Simulation summary

With r²SCAN, we obtain for the (100) surface of CaF2 [Fm-3m] (fluorite-type structure, 16.3 Å slab, with a stepped cut in a cell of 3.84 × 7.69 Å) (remark: may depend on the slab's thickness; may be a surface state) an energy to raise an electron from the highest filled state to the vacuum level of 8.63 eV.